With DFT-PBEsol, we obtain for In3Ga2P4As (Imm2) (-0.5% biaxial strain in the (001) plane) a lowest zone-center optical phonon frequency (negative if imaginary) of 48.55 cm^-1. Calculations on Na2FeO2 (P-3m1) with RPA@r²SCAN (remark: not the ground state; doubtful: it includes the strain energy of another functional's geometry) yield a formation enthalpy of -1.42 eV per atom. Calculations on tetragonal NbRhIr2 (No. 123) with PET-OMAD-S (machine-learned potential) (remark: without LO-TO splitting) yield a highest optical phonon frequency at Γ of 196 cm^-1. With rVV10, we obtain for trigonal HfZrNbTe6 (No. 156) an average DOS within approximately ±0.2 eV of the Fermi level of 0.500 states/eV per atom, an arithmetic mean of the Voigt and Reuss shear moduli of 20.92 GPa, a Young's modulus E in the Hill approximation of 51.51 GPa, an elastic stiffness coefficient c11 of 76.12 GPa, an elastic stiffness coefficient c12 of 16.28 GPa and an elastic stiffness coefficient c13 of 16.67 GPa. Calculations on tetragonal HgSn4SeTe4 (No. 107) with PET-OMAD-S (machine-learned potential) yield a lowest zone-center optical phonon frequency (negative if imaginary) of -44.49 cm^-1. With PET-OMAD-S (machine-learned potential), we obtain for rhombohedral Al4PAs3 (No. 160) ((0001) biaxial strain, ε = +2%) an average lattice thermal conductivity at 300 K of 40.02 W/(m·K), a lattice thermal conductivity κ⊥ (normal to c) at 300 K of 45.51 W/(m·K) and a κl,avg (300 K, no isotope scattering) of 40.02 W/(m·K). With hybrid DFT (HSE06), we obtain for tetragonal CuAlSe2 (No. 84) ((001) biaxial strain, ε = +2.25%) (remark: doubtful: two programs disagree under PBEsol) a lowest zone-center optical phonon frequency (negative if imaginary) of 58.54 cm^-1. With PET-OMat-S (machine-learned potential), we obtain for monoclinic Ga3Al2Bi2Sb3 (No. 5) an arithmetic mean of the Voigt and Reuss shear moduli of 25.77 GPa, a Young's modulus E in the Hill approximation of 63.90 GPa, a frequency of the highest optical mode at Γ in the computed cell of 290.4 cm^-1, a mixing enthalpy with respect to C2 Ga3Al2Sb5 and C2 Ga3Al2Bi5 of 5.481 meV/atom, a Poisson's ratio (Voigt–Reuss–Hill average) of 0.240 and an isotropic aggregate VP of 3.693 km s⁻¹.